DFT results

According to r²SCAN, NaIn(CO3)2 (space group R-3) has a convex hull distance ΔE_hull of 0.0 meV per atom, an atomisation energy per atom of 5.31 eV per atom and a D_calc of 3.83 g/cm³.
According to r²SCAN, Sr4AlRuO8 (space group Cmmm) has a maximum local spin magnetic moment μ_spin within a sphere of 1.48 μ_B.
According to r²SCAN, Ti2NbNi (space group P4/mmm) has a plasma frequency of 5.12 eV, a Fermi velocity vF (rms) of 3.74 ×10⁵ m/s, a product of resistivity and mean free path of 7.52 ×10⁻¹⁶ Ω m², a minimum unscreened plasma frequency of 3.49 eV, a maximum plasma frequency of 5.76 eV and an electrical resistivity times electron mean free path (ρ·λ) for transport along the best axis of 6.08 ×10⁻¹⁶ Ω m².
According to r²SCAN+U, ErCu3O2(SeO3)2Cl francisite has a 5d orbital population per Er atom (occupied states) of 1.1, an occupied Er 5d band center relative to the valence band maximum of -4.39 eV, a 3d orbital population per Cu atom (occupied states) of 9.2, an occupied Cu 3d band center relative to the valence band maximum of -3.57 eV, a 4p orbital population per Se atom (occupied states) of 2.1 and an occupied Se 4p band center relative to the valence band maximum of -5.89 eV.